Formula	System	Functional	Closest zinc–carbon distance, charge state -2 [angstrom]	Zn displacement from the ideal lattice site, charge state -2 [angstrom]
3C-carborundum	zinc substituting for silicon	HSE06	2.04	0.00